DFT results

Q: What does r2SCAN+U give for a (001)-oriented surface of α-MnMoO4-type CrVO₄?
A: The E_surf is 0.89 J/m².